DFT results

We ran r2SCAN + T-matrix and Boltzmann transport on Co on In's site in zinc-blende InP (F-43m) (charge -1, 3 unpaired electrons, no free-carrier scattering, 1e20 defects/cm³) (remark: this method missed its lab check on dopants that give free carriers; the defect's scattering is probably a little low; leaves out scattering by the defect's spin or reorientation) and found that its phonon thermal conductivity at 300 K with defect-induced force-constant changes but no mass difference is 44.6 W/(m·K).
When the elementary step COH* → CO* + H* at the Al/Rh-terminated (110) surface of RhAl is calculated with harmonic transition-state theory on rev-vdW-DF2 (remark: this method missed its lab check on barriers), the base-10 logarithm of the forward reaction rate constant in s⁻¹ at 200 °C is 6.2, the base-10 logarithm of the forward reaction rate constant in s⁻¹ at 300 °C is 7.4, the base-10 logarithm of the forward reaction rate constant in s⁻¹ at 400 °C is 8.3 and the log10 of the backward rate constant in site⁻¹ s⁻¹ at 300 °C and unit coverages is -7.4.
When Ce-alloyed polar Pca2₁ Hf0.5Zr0.5O2 with Ce on 12.5% of cation sites (fully relaxed, one Hf14Zr14Ce4O64 SQS, lowest unconstrained polarization switching pathway found for 32 f.u.) is calculated with r2SCAN+rVV10 (remark: the saddle is unconfirmed), the VTS per cation is 34.42 Å3 and the theoretical E_gap (at the transition state) is 2.48 eV.
When a Zn atom (neighbours O at 1.88, 1.91, 1.98 and 2.22 Å; nearest metal Zn at 2.93 Å; 3.91 Å from the defect) at interstitial H (charge +1; as a hydroxyl; nearest metals Zn at 2.5 Å, Ga at 2.5 Å, In at 2.6 Å, Zn at 2.6 Å and In at 2.9 Å) in amorphous InGaZnO4 (a-InGaZnO4) is calculated with HSE06 on r2SCAN geometries (remark: such values missed their lab check; a learned potential made the glass; includes a lasting rearrangement of the glass), the C_Q(⁶⁷Zn) is 35.8 MHz and the quadrupolar asymmetry parameter ηQ is 0.51.
When the gas-phase reaction Al(CH2CHCH2)Cl2 → AlCl2 + CH2CHCH2 is calculated with rev-vdW-DF2//PBE0-D3(BJ) (remark: not checked against measurements), the ΔrH(298 K) is 251.2 kJ/mol.
We ran r2SCAN+rVV10 on an orthorhombic (Pca2_1) ZrO2(001) ferroelectric capacitor with Ta(110) electrodes at zero bias (8 cation planes thick, bcc Ta strained to fit the film, abrupt single-domain model, polarization counted from cubic fluorite, at the interface that the polarization points toward) (remark: not checked against measurements) and found that its O(film)–Ta(electrode) contacts per unit interface area is 10.0 per nm², its shortest contact distance between film O and electrode Ta atoms is 2.04 angstrom, its mean contact distance d(O_film–Ta_electrode) is 2.15 angstrom, its Zr(film)–Ta(electrode) contacts per unit interface area is 30.0 per nm², its shortest contact distance between film Zr and electrode Ta atoms is 2.84 angstrom and its mean contact distance d(Zr_film–Ta_electrode) is 3.36 angstrom.
When polar orthorhombic (Pca21) ZrO2 with Ti on 6.25% of the cation sites ((111) film at -1% biaxial strain, one quasi-random Zr30Ti2O64 cell, uniform polarization reversal with oxygen crossing the cation planes, through Pbcm) is calculated with r2SCAN+rVV10 (remark: this method missed its lab check; real films switch at far lower fields), the intrinsic Ec from the steepest slope of the path (forward) is 12.4 MV/cm and the intrinsic coercive field from the maximum slope of the switching path, backward is 12.5 MV/cm.
When a Cl atom (bonded to Zr; one of 4 alike) of intact adsorbed ZrCl4 on Si(100)-(2×1):H with H–Si–Si–H dimers (adsorbed at a surface density of 0.85 × 10¹⁴ per cm²) is calculated with PBEsol ΔSCF on r2SCAN+rVV10 geometries (remark: not checked against measurements), the Cl 2p3/2 binding energy minus that of Cl bonded to Zr in gaseous ZrCl4 is -1.79 eV.
We ran ωB97M-V without VV10//ωB97X-D3(BJ) on gaseous AlH3 (name: aluminium trihydride) and found that its permanent dipole moment (PDM) is 0.00 D.
When an F atom (bonded to B, and to Mo of the surface) of intact adsorbed BF3 on Mo(110)-(2×1) with 0.5 ML of O in threefold hollow sites (adsorbed at a surface density of 0.89 × 10¹⁴ per cm²) is calculated with r2SCAN on r2SCAN+rVV10 geometries, the net Bader charge of the fluorine atom in the ground state is -0.81 e, the Bader charge of F with the core hole (hole charge included) is -0.06 e and the Bader electrons gained by the adsorbate upon core-hole creation (overestimates the charge transfer) is 0.24.
We ran LAK with a full core hole on r2SCAN geometries on an O atom (neighbours Ga at 1.79 Å (which has 4 O), Zn at 2.03 Å (4 O), In at 2.06 Å (5 O); 2.32 Å from the defect) at an O vacancy (charge +2; the missing O was bonded to 2 In, 1 Ga and 1 Zn; nearest metals Ga at 2.1 Å, In at 2.4 Å, In at 2.5 Å, Zn at 2.7 Å and In at 3.0 Å) in a-InGaZnO (In:Ga:Zn = 4:2:3) (spectral broadening 1 eV, measured ZnO peak used as the energy calibration standard) (remark: such values missed their lab check; a learned potential made the glass) and found that its X-ray absorption onset E_onset at the O K edge (0.25 Mb criterion) is 531.90 eV, its centre of gravity of the oxygen K-edge X-ray absorption spectrum over 528–548 eV is 538.48 eV, its position of the 1st of 3 absorption peaks at the O K edge is 535.1 eV, its absorption peak position E_peak at the O K edge (peak 2 of 3) is 538.9 eV and its hν at O K-edge XAS peak 3 of 3 is 546.7 eV.
When the gas-phase reaction between AlH(CH3)2 and OH yielding Al(CH3)2 and H2O by abstraction is calculated with PBE0-D3(BJ)//ωB97X-D3(BJ), the ΔrH(298 K) is -141.8 kJ/mol.
We ran rev-vdW-DF2//r2SCAN+rVV10 on an inhibitor layer of bis(dimethylamino)dimethylsilane (bound by SiMe2(NMe2)2 + H* → SiC4H12N* + C2H7N) on Cu2O(100) with a bridging OH density of 5.6 nm⁻², as a model of the native oxide on Cu (slab cell with a surface area of 1.43 nm²) (remark: r2SCAN+rVV10 missed its lab check on layers' densities and losses) and found that its differential reaction energy per molecule between coverages of 0 and 0.7 nm⁻² is -1.04 eV, its differential reaction energy per molecule between coverages of 0.7 and 1.4 nm⁻² is -1.17 eV and its differential reaction energy per molecule between coverages of 1.4 and 2.1 nm⁻² is -0.45 eV.
When the fcc Cu(111) / about 10 Å of melt-quenched Ta / fcc Cu(111) junction (the lowest in energy of 3 small samples, listed from the bottom up, close-packed rows parallel, the two leads aligned) is calculated with LAK + Landauer transport (remark: the same calculation in r2SCAN missed its lab check on sharp joins of pure metals; a learned potential made the glass; the film is partly ordered), the specific resistance is 2.57 fΩ m², the average reflection probability R is 74.1 % and the conductance per area from the Landauer formula is 0.2887 ×10¹⁵ S/m².
We ran B2GP-PLYP-D3(BJ)//ωB97X-D3(BJ) on the gas-phase dissociative ionization e⁻ + HfH(iPr)3 → HfH(iPr)2 + iPr⁺ + 2 e⁻ (remark: not checked against measurements) and found that its thermodynamic threshold (T = 0 K) is 10.58 eV.
We ran LAK with a full core hole on r2SCAN geometries on an O atom (neighbours Ga at 1.91 Å (which has 4 O), In at 2.16 Å (5 O), In at 2.18 Å (6 O), In at 2.33 Å (6 O); 2.5 Å from the defect) at an O vacancy (charge 0; the missing O was bonded to 3 In and 1 Ga; nearest metals In at 2.1 Å, In at 2.1 Å, Ga at 2.2 Å, In at 2.4 Å and In at 2.6 Å) in a-InGaZnO (In:Ga:Zn = 3:1:1) (remark: such values missed their lab check; a learned potential made the glass; it may ionize in a larger cell) and found that its oxygen K-edge absorption threshold shift ΔE relative to the same atom in the absence of the defect is -0.66 eV and its defect-induced shift of the same atom's O K-edge absorption centroid is 0.00 eV.